Calculated properties

Compound	Method	Remark	hop-over (roll-over) step-descent rate per path at 25 °C [s⁻¹]	hop-over (roll-over) step-descent rate per path at 100 °C [s⁻¹]	hop-over (roll-over) step-descent rate per path at 250 °C [s⁻¹]	hop-over (roll-over) step-descent rate per path at 400 °C [s⁻¹]
single tantalum adatom at the B-type step edge, with its triangular microfacet, on platinum (111)	transition-state theory on r2SCAN+rVV10 with PBEsol's prefactor	this method missed its lab check on barriers; the adatom is metastable, as it's lower once it enters or rearranges the surface; the slab's magnetism may be an artefact	3.2e-08	0.00033	12	4100